Simulation summary

Task: estimate the r2SCAN+U result for Fe1 Mn2 O6 Sn1 (P1).
Answer: mean atoms-in-molecules (AIM) charge on Mn 1.70 e, mean atoms-in-molecules (AIM) charge on Fe 1.91 e, mean atoms-in-molecules (AIM) charge on Sn 2.52 e and mean atoms-in-molecules (AIM) charge on O -1.30 e

Q: What does r2SCAN give for C1 Cl1 N1 Pb1 S1 (Pnma)?
A: The mean atoms-in-molecules (AIM) charge on Pb is 1.36 e, the mean atoms-in-molecules (AIM) charge on C is 0.56 e, the mean atoms-in-molecules (AIM) charge on N is -1.41 e, the mean atoms-in-molecules (AIM) charge on S is 0.16 e and the mean atoms-in-molecules (AIM) charge on Cl is -0.67 e.

Q: What does r2SCAN+U give for MnP4O12 (C2/c)?
A: The mean atoms-in-molecules (AIM) charge on Mn is 2.16 e, the mean atoms-in-molecules (AIM) charge on P is 3.86 e and the mean atoms-in-molecules (AIM) charge on O is -1.47 e.

Task: estimate the r2SCAN result for Ga3 Rh1 Sc4 (Pmm2).
Answer: mean atoms-in-molecules (AIM) charge on Sc 1.48 e, mean atoms-in-molecules (AIM) charge on Rh -1.92 e and mean atoms-in-molecules (AIM) charge on Ga -1.33 e

Task: estimate the r2SCAN result for Ca1 Hf1 O6 Y2 (R3).
Answer: mean atoms-in-molecules (AIM) charge on Ca 1.58 e, mean atoms-in-molecules (AIM) charge on Y 2.22 e, mean atoms-in-molecules (AIM) charge on Hf 2.66 e and mean atoms-in-molecules (AIM) charge on O -1.45 e

Q: What does r2SCAN give for La2Rh4Ga3Ge (P-4m2)?
A: The mean atoms-in-molecules (AIM) charge on La is 1.62 e, the mean atoms-in-molecules (AIM) charge on Rh is -0.97 e, the mean atoms-in-molecules (AIM) charge on Ga is 0.21 e and the mean atoms-in-molecules (AIM) charge on Ge is -0.01 e.

Q: What does r2SCAN give for Ag6 Pt7 (R3̄m)?
A: The mean atoms-in-molecules (AIM) charge on Pt is -0.25 e and the mean atoms-in-molecules (AIM) charge on Ag is 0.29 e.

Task: estimate the r2SCAN result for Cu1 Ga3 Sc3 (C2/m).
Answer: mean atoms-in-molecules (AIM) charge on Sc 1.52 e, mean atoms-in-molecules (AIM) charge on Cu -0.85 e and mean atoms-in-molecules (AIM) charge on Ga -1.24 e

Task: estimate the r2SCAN+rVV10 result for C4H8Li2N8O10 (P-1).
Answer: mean atoms-in-molecules (AIM) charge on Li 0.91 e, mean atoms-in-molecules (AIM) charge on C 0.88 e, mean atoms-in-molecules (AIM) charge on O -0.80 e, mean atoms-in-molecules (AIM) charge on N -0.29 e and mean atoms-in-molecules (AIM) charge on H 0.62 e

Q: What does r2SCAN give for P4 Ta7 (C2/m)?
A: The mean atoms-in-molecules (AIM) charge on Ta is 0.94 e and the mean atoms-in-molecules (AIM) charge on P is -1.65 e.

Q: What does r2SCAN+rVV10 give for C₁₂H₁₆CuN₄O₄ (P2₁/c)?
A: The mean atoms-in-molecules (AIM) charge on N is -1.32 e, the mean atoms-in-molecules (AIM) charge on H is 0.08 e, the mean atoms-in-molecules (AIM) charge on Cu is 1.23 e, the mean atoms-in-molecules (AIM) charge on C is 0.64 e and the mean atoms-in-molecules (AIM) charge on O is -1.24 e.

Q: What does r2SCAN give for TiMn2Pd8 (C2/m)?
A: The mean atoms-in-molecules (AIM) charge on Ti is 1.60 e, the mean atoms-in-molecules (AIM) charge on Mn is 0.88 e and the mean atoms-in-molecules (AIM) charge on Pd is -0.42 e.